Simulation summary

## SnReS4 (space group Cm)
rVV10 results
formation energy: -0.32 eV per atom

## CsRb2KAu2Bi2 (space group Pm)
r²SCAN+D3(BJ)-ATM results
remark: doubtful: it includes the strain energy of another functional's geometry
CsK3Au2Bi2–CsRb3Au2Bi2 mixing energy (Pm endmembers as reference): -1.042 meV atom⁻¹

## Sc3Co6AlIn2 (space group C2/m)
GGA-PBEsol results
elastic Debye temperature θD: 435.8 K

## Al2S3 (space group C2/m), -2% biaxial strain in the (001) plane
MACE-MPA-0+D3(BJ) (machine-learned potential) results
lowest zone-center optical phonon frequency (negative if imaginary): 58.99 cm⁻¹

## LuInOSe2 (space group P4/nmm)
PBEsol+SOC results
CBM effective mass: 0.12 m_0

## Co2RuSi2 (space group I4/mmm)
optB88-vdW results
density of states within about 0.2 eV of the Fermi energy: 1.259 states/eV per atom

## WZr3Si3Ge (space group Pm), on the lattice of WTi3Si3Ge
r²SCAN results
density of states within about 0.2 eV of the Fermi energy: 0.517 states/eV per atom

## Ti4PdAg (space group Cmmm)
EAM (force field) results
remark: doubtful: it relaxed to a cell whose proportions differ from the given one's by over 8%; without LO-TO splitting
highest optical phonon frequency at Γ: 272 cm⁻¹

## HfNbVN3 (space group Cm)
HSE12s results
calculated energy gap: 0.00 eV

## BaSrZnAs2 (space group Cmc2_1)
HSE results
lowest zone-center optical phonon frequency (negative if imaginary): 60.46 cm⁻¹

## HfFeIrIn (space group F-43m), +2.4% biaxial strain in the (110) plane
OFR2 results
density of states within about 0.2 eV of the Fermi energy: 0.265 states/eV per atom
⟨vF⟩: 2.187 10⁵ m/s
strain energy: 19.50 meV atom⁻¹
mean in-plane stress σ∥ (positive = tensile): 8.057 GPa

## ordered BeZn0.5Hg0.5Se2 (space group I-4)
r²SCAN results
static dielectric constant κ: 11.1

## La2Pt2Al (space group Immm)
MACE-MPA-0 (machine-learned potential) results
bulk elastic modulus: 89 GPa

## MgB2GeN4 (space group I-42m), -1.2% uniaxial strain along [100]
GGA-PBEsol results
lowest zone-center optical phonon frequency (negative if imaginary): 312.4 cm⁻¹
direction-averaged optical dielectric constant: 5.426
direction-averaged n(0): 2.329

## MAX-phase Ti2GaN
HSE results
calculated energy gap: 0.00 eV

## CsSrTlCl6 (space group P312)
MACE-MPA-0 (machine-learned potential) results
volume per atom: 41.2 A^3/atom